Simulation summary

| Crystal | Symmetry | Case | Method | Remark | Result |
|---|---|---|---|---|---|
| WMo₄S₄Se₆ | Cm, No. 8 | 2D slab, 2-layer stack | r²SCAN | doubtful | electron affinity 4.4 eV |
| CuZn₂P₂O₈ | P1̄, No. 2 | - | r²SCAN | - | largest spin moment on one atom 0.703 μB |
| ordered Sb₂Te₀.₅Se₂.₅ | Cm, No. 8 | - | r2SCAN+rVV10 | doubtful: it includes the strain energy of another functional's geometry | formation energy -0.3 eV/atom |
| Bi3Te2S | P-3m1 | Se substituting for Te (6-fold site), 25% Se | HSE06+D3(BJ) | - | computed gap between filled and empty levels 0.141 eV |
| MgMoN2 | P63/mmc | Be substituting for Mg, 1 in 8 | PET-OMAD-S (machine-learned potential) | - | substitution energy 1.4 eV |
| Al₃PAs₂ (100) | I4̄m2, No. 119 | film 7.9 angstroms in thickness | HSE12 | - | computed band gap 2.1 eV |
| Fe₂Co | I4/mmm, No. 139 | Mn_Co center, 1 out of 9 | GGA-PBEsol | - | density of states within about 0.4 eV of the Fermi level 0.786 states/eV per atom; spin polarisation near the Fermi level -7.33 %; largest spin moment on one atom 2.609 μB |
| ordered Sc₀.₅In₀.₅N | Pmc2₁, No. 26 | - | GGA-PBEsol | - | elastic Debye temperature 392.5 K |
| GeSi₅ | C2, No. 5 | Ge_Si⁰ center (site 1 of 6), 48-atom simulation cell | r²SCAN | - | mean outward shift of the defect site's first shell of neighbours 0.039 Å; largest shift of a host atom 0.040 Å |
| Ni2HfGe2 | I4/mmm | - | SevenNet-0 (machine-learned potential) | - | shear modulus (Hill average) 25.74 GPa; Young's modulus (Hill average) 73.31 GPa; elastic constant C11 170.7 GPa; elastic constant C12 145.4 GPa; elastic constant C13 156.3 GPa; elastic constant C33 215.0 GPa |
| Rb₂In₂As₂O | C2/m, No. 12 | N_O center, 1 out of 4 | PBEsol+SOC | - | net spin moment of the cell 0.975 μB; largest spin moment on one atom 0.381 μB; largest orbital moment on one atom, in size 0.002 μB |
| TlCuBiCl₆ | C2, No. 5 | - | HSE | doubtful | computed widest gap near the Fermi level 2.156 eV |